Simulation summary

According to GFN1-xTB (tight binding), monoclinic ordered Sn₀.₁₂₅Ge₀.₈₇₅ (C2/m) has a density of electronic states g(E) within roughly 0.4 eV on either side of the Fermi level of 0.069 states/eV per atom.

At the PBEsol+D3(BJ) level, orthorhombic ordered Ga₂S₂Te₀.₂₅Se₀.₇₅ (Pmm2) (remark: doubtful: it includes the strain energy of another functional's geometry) shows a formation enthalpy of -0.7 eV per atom.

At the HSE06 level, a (100)-oriented tetragonal SrPdAuAs₂ surface (P4/nmm) (8.9 Å film) shows a density of electronic states g(E) within roughly 0.2 eV on either side of the Fermi level of 0.295 states/eV per atom.

At the r2SCAN level, monoclinic Y₇LuAsP₃Te₄ (Cm) (close pair) shows an a of 14.30 angstrom, a lattice constant b of 8.260 angstrom, a c lattice constant of 14.86 angstrom and a shortest Lu–Lu distance of 3.723 angstrom.

According to rev-vdW-DF2, a (100)-oriented slab of TiNiSi₂ (about 11 Å thick (on the ordered crystal's own axes), with Zr for the outermost Ti) has a computed energy gap of 0.0 eV.

At the PBEsol+DMFT level, a substitutional Ta impurity at the Ti site in C40 titanium disilicide (P6₂22) (16.7% Ta) shows a largest long-lived d-shell local moment in the paramagnetic state of 0.089 Bohr magnetons and a highest instantaneous on-site magnetic moment of the d electrons of 1.635 Bohr magnetons.

According to HSE06, the (010) surface plane of orthorhombic scandium sesquiselenide (Sc₂Se₃) (Fddd) (5.4 Å film) has a computed energy gap of 2.3 eV. Experimentally, bulk Sc2Se3 (Fddd) has a band gap of 2.13 eV.

According to HSE06, a (110)-oriented tetragonal Rh₄CoGa₅ surface (P4/mmm) (4.2 Å film) has a density of electronic states g(E) within roughly 0.2 eV on either side of the Fermi level of 0.382 states/eV per atom, a spin polarization ratio near the Fermi energy of 0.97 % and a highest spin magnetic moment among all atomic sites of 1.787 Bohr magnetons.

At the HSE06 level, a substitutional S impurity at the N site (site 1 of 3) in rhombohedral Ti₄CrC₂N₃ (R3m) (1 in 12) (remark: doubtful) shows a total spin magnetic moment of the cell of 9.09 Bohr magnetons.

According to r2SCAN, a substitutional Sr impurity at the Y site in M-yttrium orthotantalate (1 in 4) has an a of 7.102 angstrom, a lattice constant b of 11.05 angstrom, a c lattice constant of 5.094 angstrom, an average bond length at the dopant site (8 nearest neighbors) of 2.503 angstrom and a change in cell volume per atom of 3.214 %.

At the PET-MAD-S 1.6 (machine-learned potential) level, a (110)-oriented tetragonal Ti₂TaGe surface (P4/mmm) (9.4 Å film) shows a specific surface energy of 2.0 J m⁻².

At the SG4 level, tetragonal ZnAl₂SiN₄ (I4̄2m) shows a volume per atom of 10 Å³/atom.

At the MVS level, the (11-20) surface of BaSbAs (P3m1) (12.0 Å film) shows a work function of 3.2 eV.

At the PET-OMAD-S (machine-learned potential) level, monoclinic ordered TiTa₀.₅Nb₀.₅Se₄ (Cm) shows a Hill shear modulus of 28.25 GPa, a modulus of elasticity (Hill average) of 70.69 GPa, a highest Γ-point phonon frequency of the simulation cell of 275.8 cm^-1, an energy relative to the composition-weighted average of TiNbSe₄ and TiTaSe₄ in their C2/m forms of -0.354 meV per atom, a ν (Hill average) of 0.251 and a longitudinal sound speed in the polycrystalline material of 3.842 km s⁻¹.

At the r2SCAN level, a (010)-oriented orthorhombic NbW surface (Cmmm) (9.1 Å film) shows a mean distance to the closest neighbouring atom of 2.733 angstrom, a height difference between the highest and lowest nuclei in the film of 6.909 angstrom and a minimum atomic pair distance r_min of 2.667 angstrom.

At the optB86b-vdW level, monoclinic Mg₄CuGa (C2/c) shows a density of electronic states g(E) within roughly 0.4 eV on either side of the Fermi level of 0.393 states/eV per atom.

According to PET-MAD-S 1.6 (machine-learned potential), orthorhombic ordered In₀.₇₅Ga₀.₂₅Sb (Amm2) has a bulk modulus K of 41 GPa.

According to HSE06, a (100)-oriented tetragonal Mg₂AgAlS₄ surface (I4̄2m) (8.5 Å film) has a computed minimum direct band gap of 2.618 eV.

At the HSE06 level, a substitutional Ag impurity at the Ta site in trigonal tantalum disilicide (TaSi₂) (P3₂12) (1 in 9) shows a density of electronic states g(E) within roughly 0.4 eV on either side of the Fermi level of 0.248 states/eV per atom.

According to rVV10, a two-dimensional crystal of monoclinic ordered MoS₀.₅Te₁.₅ (C2/m) (4 layers) has a cleaving energy of 0.5 J m⁻².

According to HSE06, Ge substituting for O (next to 4 La) in La2Zr2O7 (Fd-3m) (1 in 28) has a computed widest band gap in the vicinity of the Fermi level of 2.863 eV and a computed highest occupied to lowest unoccupied eigenvalue gap of 2.228 eV.

At the LDA level, monoclinic ordered Si₀.₅Ge₀.₅S (C2) shows a computed energy gap of 0.2 eV.

According to HSE06, a neutral Au-on-Pd antisite (site 2 of 5) in tetragonal NbPd₁₄Au (P4/mmm) (32-atom cell, from the pure elements) (remark: doubtful: it includes the strain energy of another functional's geometry) has an energy of formation of -0.2 eV.

According to HSE06, the (010) surface of Fe4Co (Fmmm) (7.9 Å film) has a work function of 4.8 eV.

According to r2SCAN, a substitutional Se impurity at the S site (site 1 of 3) in monoclinic Ba₂TeS₄ (P2₁/m) (1 in 16) has an a of 7.247 angstrom, a lattice constant b of 6.695 angstrom, a c lattice constant of 9.040 angstrom, a mean distance between the dopant and the closest atom of 2.884 angstrom and a change in cell volume per atom of 0.510 %.

According to LDA, a sheet of VSn2S2Se4 (Cm) (1 layer) has a density of electronic states g(E) within roughly 0.2 eV on either side of the Fermi level of 0.430 states/eV per atom, a spin polarization ratio near the Fermi energy of 48.35 % and a highest spin magnetic moment among all atomic sites of 0.615 Bohr magnetons.

According to PBEsol, monoclinic tricalcium divanadate (Ca₃V₂O₈) (C2/m) has a reciprocal of the direction-averaged inverse hole effective mass of 2.220 m_0.

At the HSE06 level, a substitutional B impurity at the C site (site 2 of 3) in trigonal Ti₃VAl₂C₂ (P3̄m1) (25% B) shows a density of electronic states g(E) within roughly 0.4 eV on either side of the Fermi level of 0.309 states/eV per atom.

According to r2SCAN, a (100)-oriented tetragonal ReGa₃ surface (P4₂/mnm) (9.7 Å film) has a computed energy gap of 0.0 eV.

At the PET-OMat-S (machine-learned potential) level, a neutral Nb-on-Pd antisite (site 3 of 4) in tetragonal YNb₂Pd₉ (P4/mmm) (24-atom cell, from the pure elements) shows an energy of formation of 0.2 eV.

At the rev-vdW-DF2 level, a substitutional Sb impurity at the Se site (site 6 of 7) in trigonal ordered TiPtS₀.₅Se₃.₅ (P3m1) (1 in 21) shows a density of electronic states g(E) within roughly 0.4 eV on either side of the Fermi level of 0.342 states/eV per atom.

According to r²SCAN+rVV10, tetragonal Ba₂TiSnO₆ (P4/mmm) has a volume per atom of 13 Å³/atom.